When a (100)-oriented surface of Ag<sub>4</sub>Al<sub>5</sub> (P-1) (8.1 Å thick) is calculated with r2SCAN, the avg. NN distance r<sub>NN</sub> is 2.690 Å, the slab thickness between the outermost nuclei is 7.114 Å and the closest atom–atom distance is 2.666 Å.

We ran HSE06 on a (100)-oriented surface of BaAl<sub>2</sub>S<sub>4</sub> (barium thioaluminate) (I422) (7.7 Å thick) and found that its avg. NN distance r<sub>NN</sub> is 2.391 Å, its slab thickness between the outermost nuclei is 6.394 Å and its closest atom–atom distance is 2.246 Å.

We ran r2SCAN on a (110)-oriented surface of Ni<sub>3</sub>Sn<sub>2</sub>Sb (Cmcm) (5.9 Å thick) and found that its avg. NN distance r<sub>NN</sub> is 2.517 Å, its slab thickness between the outermost nuclei is 3.817 Å and its closest atom–atom distance is 2.504 Å.

When a (110)-oriented surface of Zr<sub>3</sub>Se (I-4) (7.8 Å thick) is calculated with r2SCAN, the avg. NN distance r<sub>NN</sub> is 2.771 Å, the slab thickness between the outermost nuclei is 5.832 Å and the closest atom–atom distance is 2.698 Å.

When a (001)-oriented surface of TiTaO<sub>4</sub> (P2/c) (10.0 Å thick) is calculated with r2SCAN, the avg. NN distance r<sub>NN</sub> is 1.916 Å, the slab thickness between the outermost nuclei is 9.192 Å and the closest atom–atom distance is 1.854 Å.

We ran r2SCAN on the (11-20) surface of NbAu2 (P6/mmm) (11.6 Å film) and found that its avg. NN distance r<sub>NN</sub> is 2.711 Å, its slab thickness between the outermost nuclei is 9.558 Å and its closest atom–atom distance is 2.652 Å.

We ran PBEsol on the (001) surface of K2HgTe2 (C2/m) (8.4 Å film) and found that its avg. NN distance r<sub>NN</sub> is 2.971 Å, its slab thickness between the outermost nuclei is 5.295 Å and its closest atom–atom distance is 2.607 Å.

We ran PBEsol on a (001)-oriented surface of RuCoSi<sub>2</sub> (P2<sub>1</sub>) (9.2 Å thick) and found that its avg. NN distance r<sub>NN</sub> is 2.325 Å, its slab thickness between the outermost nuclei is 7.569 Å and its closest atom–atom distance is 2.263 Å.

When a (11-20)-oriented surface of AlGeP (P3m1) (5.9 Å thick) is calculated with r2SCAN, the avg. NN distance r<sub>NN</sub> is 2.349 Å, the slab thickness between the outermost nuclei is 4.652 Å and the closest atom–atom distance is 2.297 Å.

We ran r2SCAN on a (010)-oriented surface of Mo<sub>2</sub>Co<sub>3</sub>Si<sub>4</sub> (Imm2) (17.3 Å thick) and found that its avg. NN distance r<sub>NN</sub> is 2.303 Å, its slab thickness between the outermost nuclei is 15.57 Å and its closest atom–atom distance is 2.189 Å.

When a (001) film of Ba2LaO3 (about 12 Å thick (on the ordered crystal's own axes), with Ca for the outermost Ba) is calculated with PBEsol, the avg. NN distance r<sub>NN</sub> is 2.392 Å, the geometric thickness (center to center of the outermost atoms) is 8.984 Å and the substituent–host nearest-neighbor distance in the film is 2.260 Å.

When the (100) surface of Cu2SiS3 (Cmc21) (10.8 Å film) is calculated with HSE06, the avg. NN distance r<sub>NN</sub> is 2.162 Å, the slab thickness between the outermost nuclei is 9.140 Å and the closest atom–atom distance is 2.075 Å.

When a (100)-oriented surface of GaAs (gallium arsenide) (P4<sub>2</sub>/mnm) (10.4 Å thick) is calculated with HSE06, the avg. NN distance r<sub>NN</sub> is 2.424 Å, the slab thickness between the outermost nuclei is 8.307 Å and the closest atom–atom distance is 2.376 Å.

When a (001)-oriented surface of SmOF (samarium oxyfluoride) (Pnma) (3.4 Å thick) is calculated with PBEsol, the avg. NN distance r<sub>NN</sub> is 2.235 Å, the slab thickness between the outermost nuclei is 2.079 Å and the closest atom–atom distance is 2.172 Å.

We ran r2SCAN on a (100)-oriented surface of Zr<sub>2</sub>Co<sub>2</sub>Sn (P4/mbm) (3.5 Å thick) and found that its avg. NN distance r<sub>NN</sub> is 2.456 Å, its slab thickness between the outermost nuclei is 2.170 Å and its closest atom–atom distance is 2.418 Å.

When the (11-20) surface of Ba2AuN (R3m) (4.0 Å film) is calculated with r2SCAN, the avg. NN distance r<sub>NN</sub> is 2.707 Å, the slab thickness between the outermost nuclei is 2.412 Å and the closest atom–atom distance is 2.495 Å.